Computed values

- initially clean (111) surface of Cu₂O after 4.8 O per nm² have each been replaced by 2 Cl, 1.24 nm² cell: r2SCAN+rVV10 (remark: a rebuilt layer, which a real surface needn't reach; from a provisional projection) mean ICOHP of the intact back bonds to Cu, O before the modification (surface Cu bonded to 1 Cl of the added atoms) -1.18 eV, mean ICOHP of the intact back bonds to Cu, O after the modification (surface Cu bonded to 1 Cl of the added atoms) -1.02 eV